* Al_Co substitutional defect at the coincidence-site interface of B20-type CoSi(001) and N-terminated TiN(111), one solute atom per 1.15 nm², matched at 6:15 surface cells, rotated by 0°, TiN strained by 1.5% and -2.4%: r²SCAN (remark: this method missed its lab check; an idealized interface, with no sites tried inside the TiN; r2SCAN probably overstates its magnetism; may not be fully relaxed; the host has moments that may be an artifact; the interface was relaxed in a higher electronic state) ΔW_sep per solute atom (Rice-Wang), solute on the TiN fracture surface, negative for embrittlement -0.85 eV, change in work of separation per unit area, solute on the TiN fracture surface -0.12 J/m²
* Mg substituted on the Al sublattice at the Al-terminated θ-CuAl2(001) ‖ TiN(001) coincidence interface, one solute atom per 0.72 nm², matched at 1:4 surface cells, rotated by 0°, TiN strained by 0.3% and 0.3%: PBEsol (remark: the same calculation in r2SCAN missed its lab check; an idealized interface, with no sites tried inside the TiN) ΔW_sep per solute atom (Rice-Wang), solute on the CuAl2 fracture surface, negative for embrittlement -0.34 eV
* P_Si at the coincidence-site interface between C54 TiSi2(001) and TiN(111) terminated by Ti, one solute atom per 1.38 nm², matched at 7:19 surface cells, rotated by 4.2°, TiN strained by -3.1% and -3.6%, with a the shortest axis and c the longest: r²SCAN (remark: this method missed its lab check; an idealized interface, with no sites tried inside the TiN; may not be fully relaxed; the host has moments that may be an artifact; the interface was relaxed in a higher electronic state; the conductor would break within itself first) ΔW_sep per solute atom (Rice-Wang), solute on the TiN fracture surface, negative for embrittlement -0.52 eV, change in work of separation per unit area, solute on the TiN fracture surface -0.06 J/m²
* Ag substituting for W at the (112)[1-10] symmetric tilt grain boundary in C11b WSi2, one solute atom per 0.82 nm²: RPBE (remark: not checked against measurements) change in Griffith work of interfacial separation per solute atom (Rice-Wang, negative if embrittling), solute at the energetically preferred site on either fracture surface -1.94 eV
* Sn on the Ni site at the coincidence interface between NiAl(110) and O-terminated α-quartz SiO2(0001), one solute atom per 1.74 nm², matched at 15:8 surface cells, rotated by 30°, SiO2 strained by 2.9% and 0.8%: RPBE (remark: the same calculation in r2SCAN missed its lab check; an idealized interface, with no sites tried inside the SiO2; the partner has distorted; the conductor would break within itself first; the fracture surfaces are metastable; the bare oxygen-rich face may have a lower form) ΔW_sep per solute atom (Rice-Wang), solute on the NiAl fracture surface, negative for embrittlement -0.59 eV
* Sn_Rh at the Σ3 (111)[1-10] STGB in CsCl-type RhAl, one solute atom per 0.61 nm²: PBEsol (remark: not checked against measurements; the fracture surfaces are metastable) change in Griffith work of interfacial separation per solute atom (Rice-Wang, negative if embrittling), solute at the energetically preferred site on either fracture surface -2.66 eV
* atom of tantalum in place of titanium at the coherent boundary between the (001) face of C54 TiSi2 and the O-terminated (0001) face of α-quartz SiO2, one solute atom per 0.59 nm², matched at 1:1 surface cells, rotated by 0.1°, SiO2 strained by -2.9% and -3.4%, with a the shortest axis and c the longest: PBEsol (remark: the same calculation in r2SCAN missed its lab check; an idealized interface, with no sites tried inside the SiO2; the conductor would break within itself first; the fracture surfaces are metastable; the bare oxygen-rich face may have a lower form) ΔW_sep per solute atom (Rice-Wang), solute on the TiSi2 fracture surface, negative for embrittlement -0.03 eV
* Ga at the Σ7 (321)[-111] symmetric tilt grain boundary in bcc Mo, one solute atom per 0.93 nm²: PBEsol (remark: only its sign in r2SCAN was checked against measurements) change in Griffith work of interfacial separation per solute atom (Rice-Wang, negative if embrittling), solute at the energetically preferred site on either fracture surface -0.90 eV
* N at the Rh/SiO2 coincidence phase boundary, (111) plane of Rh against the O-terminated (0001) plane of α-quartz SiO2, one solute atom per 0.81 nm², matched at 13:4 surface cells, rotated by 13.9°, SiO2 strained by -1.5% and -1.5%: r²SCAN (remark: this method missed its lab check; an idealized interface, with no sites tried inside the SiO2; the host has moments that may be an artifact; the fracture surfaces are metastable; the bare oxygen-rich face may have a lower form) ΔW_sep per solute atom (Rice-Wang), solute on the Rh fracture surface, negative for embrittlement -1.11 eV, W_sep(segregated) − W_sep(clean), solute on the Rh free surface -0.22 J/m²
* Zn solute at the Ru(0001)∥BLG coincidence-lattice interface, one solute atom per 0.82 nm², matched at 13:16 surface cells, rotated by 13.9°, graphene strained by -1% and -1%: RPBE+D4 (remark: the same calculation in r2SCAN missed its lab check; an idealized interface, with no sites tried inside the graphene; its dispersion energy is unsure; its electronic state is unsure) ΔW_sep per solute atom (Rice-Wang), solute on the Ru fracture surface, negative for embrittlement -0.10 eV
* Ti substituting for Sc at the coincidence interface of Al3Sc(111) with O-terminated α-quartz SiO2(0001), one solute atom per 0.87 nm², matched at 3:4 surface cells, rotated by 30°, SiO2 strained by 1.7% and 1.7%: r²SCAN (remark: this method missed its lab check; an idealized interface, with no sites tried inside the SiO2; the partner has distorted; a lower structure may exist; the conductor would break within itself first; the fracture surfaces are metastable; the bare oxygen-rich face may have a lower form) ΔW_sep per solute atom (Rice-Wang), solute on the Al3Sc fracture surface, negative for embrittlement 0.17 eV, change in work of separation per unit area, solute on the Al3Sc fracture surface 0.03 J/m²
* Pd solute at the Σ3 (112)[1-10] STGB in fcc Rh, one solute atom per 0.71 nm²: PBEsol (remark: only its sign in r2SCAN was checked against measurements) change in Griffith work of interfacial separation per solute atom (Rice-Wang, negative if embrittling), solute at the energetically preferred site on either fracture surface -0.51 eV
* interstitial hydrogen at the (10-12) twin boundary in TaN (WC structure type), one solute atom per 0.69 nm²: PBEsol (remark: not checked against measurements) change in Griffith work of interfacial separation per solute atom (Rice-Wang, negative if embrittling), solute at the energetically preferred site on either fracture surface -0.98 eV
* W substituting for Al at the Σ5 (310)[001] symmetric tilt grain boundary in θ-CuAl2, one solute atom per 0.91 nm²: PBEsol (remark: not checked against measurements) change in ideal work of separation per segregant atom, Rice-Wang thermodynamic model, segregant remaining at its as-fractured site (negative if embrittling) 1.05 eV
* gold at the coincidence-lattice interface of molybdenum (110) with the nitrogen-terminated (111) face of TiN, one solute atom per 0.98 nm², matched at 14:13 surface cells, rotated by 0.8°, TiN strained by 0.2% and -2.7%: r²SCAN (remark: this method missed its lab check; an idealized interface, with no sites tried inside the TiN; the fracture surfaces are metastable) ΔW_sep per solute atom (Rice-Wang), solute on the TiN fracture surface, negative for embrittlement 0.97 eV, change in work of separation per unit area, solute on the TiN fracture surface 0.16 J/m²
* interstitial B at the coincidence interface of RhAl(110) with O-terminated α-quartz SiO2(0001), one solute atom per 1.25 nm², matched at 10:6 surface cells, rotated by 0°, SiO2 strained by 0.9% and -1.1%: r²SCAN (remark: this method missed its lab check; an idealized interface, with no sites tried inside the SiO2; the partner has distorted; a lower structure may exist; the fracture surfaces are metastable; the conductor would break within itself first; the bare oxygen-rich face may have a lower form) ΔW_sep per solute atom (Rice-Wang), solute on the RhAl fracture surface, negative for embrittlement 0.52 eV, change in work of separation per unit area, solute on the RhAl fracture surface 0.07 J/m²
* Bi at the Mo(110)/Ru(0001) coincidence interface, one solute atom per 1.05 nm², matched at 15:16 surface cells, rotated by 24.7°, Ru strained by 3% and 0.9%: PBEsol (remark: the same calculation in r2SCAN missed its lab check; an idealized interface, with no sites tried inside the Ru) ΔW_sep per solute atom (Rice-Wang), solute on the Ru fracture surface, negative for embrittlement -3.15 eV
* iron at the Σ5 (310)[001] symmetric tilt grain boundary in fcc copper, one solute atom per 0.81 nm²: r²SCAN (remark: only its sign was checked against measurements) change in Griffith work of interfacial separation per solute atom (Rice-Wang, negative if embrittling), solute at the energetically preferred site on either fracture surface 0.18 eV, change in ideal work of separation per area, solute in its most stable free-surface site on either side 0.04 J/m²
* zirconium at the Σ5 (310)[001] symmetric tilt grain boundary in fcc aluminum, one solute atom per 1.01 nm²: PBEsol (remark: only its sign in r2SCAN was checked against measurements; may depend on the cell's size) change in Griffith work of interfacial separation per solute atom (Rice-Wang, negative if embrittling), solute at the energetically preferred site on either fracture surface 0.66 eV
* Cu at the Σ3 (111)[1-10] symmetric tilt grain boundary in bcc W, one solute atom per 0.70 nm²: r²SCAN (remark: only its sign was checked against measurements) change in Griffith work of interfacial separation per solute atom (Rice-Wang, negative if embrittling), solute at the energetically preferred site on either fracture surface -0.50 eV, change in ideal work of separation per area, solute in its most stable free-surface site on either side -0.12 J/m²
* Ag at the Σ5 (310)[001] symmetric tilt grain boundary in fcc Ir, one solute atom per 0.94 nm²: PBEsol (remark: only its sign in r2SCAN was checked against measurements) change in ideal work of separation per segregant atom, Rice-Wang thermodynamic model, segregant remaining at its as-fractured site (negative if embrittling) -0.54 eV
* C substituting for Si at the coincidence interface of Si-terminated CoSi2(111) with N-terminated wurtzite AlN(000-1), one solute atom per 1.10 nm², matched at 9:13 surface cells, rotated by 13.9°, AlN strained by 0.7% and 0.7%: RPBE (remark: the same calculation in r2SCAN missed its lab check; an idealized interface, with no sites tried inside the AlN; may depend strongly on the coverage; the conductor would break within itself first; includes a transfer of charge that parted faces wouldn't have) ΔW_sep per solute atom (Rice-Wang), solute on the AlN fracture surface, negative for embrittlement -2.29 eV
* Na at the coincidence interface of Cu(111) with bcc Ta(110), one solute atom per 0.78 nm², matched at 14:10 surface cells, rotated by 10.2°, Ta strained by 3.1% and -2.7%: RPBE (remark: the same calculation in r2SCAN missed its lab check; an idealized interface, with no sites tried inside the Ta; the conductor would break within itself first) ΔW_sep per solute atom (Rice-Wang), solute on the Cu fracture surface, negative for embrittlement -1.83 eV
* Pd at the coincidence interface of Ru(0001) with bcc Ta(110), one solute atom per 0.76 nm², matched at 6:5 surface cells, rotated by 19.5°, Ta strained by 0.2% and -1.8%: RPBE (remark: the same calculation in r2SCAN missed its lab check; an idealized interface, with no sites tried inside the Ta; the conductor would break within itself first) ΔW_sep per solute atom (Rice-Wang), solute on the Ru fracture surface, negative for embrittlement -0.42 eV